With DFT-r2SCAN, we obtain for Fe2Ge [P-62m, hexagonal] a magnetization M of 1.5 μB/atom. With DFT-r2SCAN, we obtain for LaYAl2 [Amm2, orthorhombic] a magnetization M of 0.1 μB/atom. Calculations on Cs2MnSe2 [Ibam] with r2SCAN+rVV10 yield a magnetization M of 0.0 μB/atom. Calculations on La2CuMnSe5 [Cmc2_1, orthorhombic] with DFT-r2SCAN yield a magnetization M of 0.4 μB/atom. Calculations on KTlCu2F6 [Fm-3m] with DFT-r2SCAN yield a magnetization M of 0.2 μB/atom. Calculations on TiFe3 [P4/mmm, tetragonal] with DFT-r2SCAN yield a magnetization M of 1.4 μB/atom. Calculations on Tl3ScPa2Te6 [C2/m, monoclinic] with r2SCAN+rVV10 yield a magnetization M of 0.3 μB/atom. With DFT-r2SCAN, we obtain for Sc6RhBi2 [P-62m] a magnetization M of 0.4 μB/atom.